DFT results

Pca2₁ Hf0.5Zr0.5O2 with 3.12% Zn on cation sites, compensated by vacancies on 1.56% of O sites, (111) film at -2% biaxial strain, one quasi-random Zr16Hf15ZnO63 cell, single domain, axis 1 the long one and 3 along the polarization as counted from fluorite
functional: GGA-PBEsol
remark: not checked against measurements
d33,f (clamped film, out-of-plane): -3.47 pm/V

amorphous HfO2 with 6.7 OH/nm², HfI4 adsorbed on a full inhibitor layer of (dimethylamino)trimethylsilane (bound by SiMe3(NMe2) + H* → SiC3H9* + C2H7N; 2.5 per nm²), 1.19 nm² cell
functional: transition-state theory on ωB97M-V//r2SCAN+rVV10
remark: not checked against measurements; one patch of a glass that a learned potential made; with estimated vibrations
Arrhenius activation energy of molecular desorption at 250 °C: 1.47 eV
log10(k_des/s⁻¹) for molecular desorption at 150 °C: 1.3
log10(k_des/s⁻¹) for molecular desorption at 250 °C: 4.7
log10(k_des/s⁻¹) for molecular desorption at 350 °C: 7.0

formation of the CHFCFCF2⁺/F⁻ ion pair in electron collisions with free CF3CF=CHF molecules, parent molecule: (Z)-1,2,3,3,3-pentafluoropropene
functional: PBE0-D3(BJ)//ωB97X-D3(BJ)
remark: not checked against measurements
thermodynamic threshold energy at 0 K: 9.55 eV

cyclo-CCCCH(O)CHCH adsorption structure on Mo(321)
functional: rev-vdW-DF2
shortest O–Mo bond length between adsorbate and surface: 2.10 Å
shortest C–Mo bond length between adsorbate and surface: 2.10 Å
d(O–C) in the adsorbate: 1.47 Å
longest C-C bond length in the adsorbate: 1.58 Å

amorphous SiO2 with 4.1 OH/nm², reaction O-H* + Ru(cymene)(chd) → O-Ru(cymene)(chd·H)* (Ru(cymene)(chd) = (1,3-cyclohexadiene)(p-cymene)ruthenium) at a full inhibitor layer of (dimethylamino)trimethylsilane (bound by SiMe3(NMe2) + H* → SiC3H9* + C2H7N; 2.8 per nm²), 1.45 nm² cell, gas at 10 Pa
functional: transition-state theory on r2SCAN+rVV10
remark: not checked against measurements; a spectator ligand has slipped on or left its metal; one patch of a glass that a learned potential made; the product can fall back, so it assumes a further step that takes 1 s; the slab has a lower form; with estimated vibrations
log10 of net reaction events per site per second at 150 °C, disregarding competing reactions: -34.3
log10 of net reaction events per site per second at 250 °C, disregarding competing reactions: -30.9
log10 of net reaction events per site per second at 350 °C, disregarding competing reactions: -28.5

gaseous FeI(CO), name: carbonyliodoiron
functional: PBE0-D3(BJ)//ωB97X-D3(BJ)
remark: not checked against measurements; probably a little low, as the bonds to iodine come out too short
EA (vertical): 1.18 eV
anion vertical detachment energy: 1.55 eV

zinc oxide (ZnO), Au replacing Zn (Au(Zn)), charge -1, atom: O with 3 Zn at 1.92 to 2.00 Å and 1 Au at 2.06 Å, 2.1 Å from the defect
functional: r2SCAN ΔSCF
remark: such values missed their lab check
O 1s BE shift vs. pristine crystal: -0.47 eV
initial-state contribution to the O 1s core-level shift relative to the perfect crystal: -0.21 eV
core-hole screening component of the oxygen 1s XPS chemical shift vs. the defect-free crystal: -0.26 eV

amorphous In-Zn oxide (In:Zn = 2:1), O atom (bonded to 3 In and 1 Zn at 1.95 to 2.55 Å), defect-free, quenched sample 2
functional: r²SCAN
remark: such values missed their lab check; a learned potential made the glass
¹⁷O quadrupole coupling C_Q (eQV_zz/h): 2.52 MHz
electric field gradient asymmetry parameter: 0.81